DFT results

Compound	Symmetry	Case	Functional	Result
InCuNiSn	F-43m	-	DFT (PBEsol)	near-Fermi-level density of states (DOS, window half-width ≈ 0.2 eV) 0.502 states/eV per atom; average electron speed at the Fermi level 7.104 10⁵ m/s
body-centered cubic sodium	-	-	rev-vdW-DF2	near-Fermi-level density of states (DOS, window half-width ≈ 0.2 eV) 0.448 states/eV per atom; average electron speed at the Fermi level 10.98 10⁵ m/s
hexagonal vanadium disilicide	-	-	optB86b-vdW	near-Fermi-level density of states (DOS, window half-width ≈ 0.2 eV) 0.581 states/eV per atom
Mg4VN4	P-43m, #215	under biaxial strain of -2.4% in the (110) plane	DFT (PBEsol)	near-Fermi-level density of states (DOS, window half-width ≈ 0.2 eV) 0.328 states/eV per atom; spin polarization near E_F 97.97 %; maximum site-projected spin moment 0.945 μ_B; strain energy 11.76 meV/atom; average in-plane normal stress (+ tensile, − compressive) -6.506 GPa